Calculations on Nb2Sn3 [Cmce] with GGA-PBEsol yield a theoretical band gap of 0.00 eV.

With GGA-PBEsol, we obtain for S_Mg^{0} in MgTa2S4 [Imm2] (35-site supercell) a theoretical widest gap near the Fermi level of 0.614 eV and a theoretical gap between filled and empty levels of 0.000 eV.

Calculations on the (11-20) surface of CaBSi [P-6m2] (10.6 Å thin film) with HSE yield a theoretical band gap of 0.00 eV.

With GGA-PBEsol, we obtain for HfTi3Ni4Si4 [P-43m] a formation energy of -0.82 eV/atom.

Calculations on Ge_Se^{0} (site 1 of 3) in SnGe6Se3Te4 [Cm] (56-site supercell) with r²SCAN yield a theoretical gap between filled and empty levels of 0.000 eV.

Calculations on W_Zr in ZrZn3 [P6_3/mmc] (substitution level 1/6) with r²SCAN yield a density of states within about 0.4 eV of the Fermi level of 0.377 states/eV per atom.

With LDA, we obtain for Fe2Ga2S5 [P63/mmc] (remark: not the ground state) a density of states within about 0.4 eV of the Fermi level of 0.662 states/eV per atom, a spin polarisation near the Fermi level of -64.71 % and a largest spin moment on one atom of 3.376 μB.

With GGA-PBEsol, we obtain for the (010) surface of Pb5SSe2Te2 [Imm2] (9.3 Å film) an electron affinity of 3.91 eV.